DFT results

We ran MS0 on Ba<sub>2</sub>MgAs<sub>2</sub> (space group Ibam) and found that its CBM effective mass is 0.38 m_e.

When KNaPuCl6 (space group Cm) is calculated with MGGAC (remark: doubtful), the CBM effective mass is 6.33 m_e.

When unstrained ZnSiP2 (I-42d) is measured, the electron mass is 0.11 m_e. When chalcopyrite ZnSiP<sub>2</sub> (space group I-42d) (-0.8% biaxial strain in the (110) plane) is calculated with r2SCAN, the CBM effective mass is 0.35 m_e.

We ran HSE06 on Zn<sub>6</sub>Hg<sub>2</sub>S<sub>6</sub>TeSe (space group Imm2) and found that its CBM effective mass is 0.15 m_e.